First-principles data

When interstitial O in amorphous InGaZnO4 (cooling rate of 270 × 10¹² K/s) (at a site where it rests at charge 0 as a peroxide ion, with O bonded to In at 2.18 Å, In at 2.21 Å, and O bonded to In at 2.11 Å) is calculated with r2SCAN meta-GGA (remark: a learned potential made the glass; not checked against measurements, and a related check on crystals missed; a single hole may be bound too weakly; one site in one model), the transition level below conduction band (0/-1) is 0.45 eV, the transition level below conduction band (-1/-2) is 1.08 eV, the transition level above valence band (0/-1) is 1.07 eV and the transition level above valence band (-1/-2) is 0.44 eV.
When the V_O-2H complex in a-InGaZnO with In:Ga:Zn = 3:1:1 (mean over sites) is calculated with HSE06 hybrid DFT (remark: a learned potential made the glass; not checked against measurements; the RPA puts such levels lower in energy), the transition level below conduction band (+2/0) is -0.87 eV and the transition level below conduction band (+2/0, after any downhill hop at each charge) is -0.69 eV.
When O interstitial in 1:3:2 (In:Ga:Zn) amorphous In-Ga-Zn oxide (at a site where it rests at charge 0 as a peroxide ion, with O bonded to Ga at 1.87 Å, Zn at 2.06 Å, Zn at 2.44 Å, and O bonded to Zn at 1.94 Å, Zn at 1.99 Å) is calculated with DD-PBE0 (remark: a learned potential made the glass; not checked against measurements, and a related check on crystals missed; one site in one model), the transition level below conduction band (0/-2) is 1.56 eV and the transition level above valence band (0/-2) is 2.42 eV.
When H interstitial in an amorphous In-Ga mixed oxide (In:Ga = 1:1 by moles of metal) (mean over sites) is calculated with HSE06 hybrid DFT (remark: a learned potential made the glass; not checked against measurements; the RPA puts such levels lower in energy; some of its traps are shallow in r2SCAN, and may ionise in a larger cell), the transition level below conduction band (+1/-1) is -0.74 eV and the transition level below conduction band (+1/-1, after any downhill hop at each charge) is -0.74 eV.
When hydrogen interstitial in a-Ga2O3 (180-atom sample no. 3) is calculated with DD-PBE0 (remark: a learned potential made the glass; not checked against measurements), the transition level below conduction band (+1/-1, between each charge's most stable site, counting only the hydride at -1) is 0.24 eV and the transition level below conduction band (+1/-1, between each charge's most stable site) is 0.35 eV.
We ran DD-PBE0 on self-trapped holes (a peroxide at charge +2) in amorphous In-Ga-Zn oxide (In:Ga:Zn = 2:1:2) (on atoms within a few Å of an O site at the top of the valence band, originally bonded to In at 2.06 Å, In at 2.08 Å, Zn at 2.09 Å, Zn at 2.20 Å) (remark: a learned potential made the glass; not checked against measurements, and a related check on crystals missed; a single hole may be bound too weakly; one site in one model; a lower form of another sort isn't counted) and found that its transition level below conduction band (+2/+1) is 1.74 eV, its transition level below conduction band (+1/0) is 2.27 eV, its transition level above valence band (+2/+1) is 1.36 eV and its transition level above valence band (+1/0) is 0.83 eV.
We ran rev-vdW-DF2 on N-site Ni substitutional in a freestanding hexagonal BN sheet (remark: the conduction band edge is a weakly bound state; such values missed their lab check) and found that its transition level below conduction band (+1/0) is 3.00 eV and its transition level below conduction band (0/-1) is 0.38 eV.